{"compound": "BiCa2H", "space_group": "P-6m2", "system": "at 6 GPa", "method": "LDA", "average volume per atom [Å³ per atom]": 28.3}
{"compound": "MoReO6", "space_group": "P4/mmm", "system": "+2% biaxial strain in the (001) plane", "method": "LDA", "average volume per atom [Å³ per atom]": 13.6}
{"compound": "NiCo2Fe3", "space_group": "Cmmm", "system": "on the lattice of Fe3Co2Pd", "method": "PBEsol", "calculated E_g [eV]": 0.00}
{"compound": "Ge3SiO8", "space_group": "R-3", "system": "-1.2% biaxial strain in the (0001) plane", "method": "LDA", "calculated E_g [eV]": 1.82}